First-principles data

crystal & case & theory & Sr-F distance [Å] \\
\hline
gaseous SrF & name: strontium monofluoride & ωB97X-D3(BJ) & 2.100 \\